| compound | case | method | average Au–O bond distance for coordinated carboxy groups [Å] | average Au–N(amine) bond length [Å] | mean Au–O(hydroxido) bond length [Å] | mean gold–oxygen distance for inner-sphere water ligands [Å] | number of hydrogen bonds donated to outer-sphere water molecules | number of H-bonds accepted by the solute from the outer waters |
|---|---|---|---|---|---|---|---|---|
| [Au(C2H4NO2)(OH)(H2O)]⁺(aq) | square planar, singlet, ligand bound by 1 amine N and 1 carboxyl O; ligand, in any protonation state: glycinate | B3LYP-D4/C-PCM with 12 explicit outer waters | 2.000 | 2.021 | 1.980 | 2.044 | 5 | 3 |